First-principles data

formula & system & theory & remark & energy relative to the monoclinic film [meV per formula unit] \\
\hline
t-Hf0.5Zr0.5O2:Al (P42/nmc) with 12.5% Al on the cation sublattice and 3.12% charge-compensating V_O on the O sublattice & polar-phase (001) in-plane lattice, ε_∥ = -2%, this phase in its lowest-energy epitaxial orientation, single quasirandom Hf14Zr14Al4O62 supercell & DFT (PBEsol) & the same calculation in r2SCAN+rVV10 missed its lab check; the tetragonal cell is distorted, and is tetragonal only on average & 22.3 \\